Crystal	Symmetry	Case	Theory	Work function [eV]
Ti2MoCu(110) surface	P4/mmm	4.5 Å thick film	PBEsol	4.34
Sc2Hf3N4(10-11) surface	P-3m1	10.8 Å thick film	PBEsol	3.49
Au2Sb(0001) surface	P6_3/mmc	4.3 Å thick film	r²SCAN	4.71
Ag5SnSe6(010) surface	C2/m	11.6 Å thick film	r²SCAN	5.03
Au7Zn2Ga2(010) surface	Imm2	12.4 Å thick film	HISS	4.81
Mg2AuAg(110) surface	Fm-3m	6.9 Å thick film	r²SCAN	4.02
Y5Pd4In(110) surface	P4/mmm	9.9 Å thick film	N12	2.94
Sc4Pt2AuAg(11-20) surface	R-3m	11.7 Å thick film	PBEsol	3.66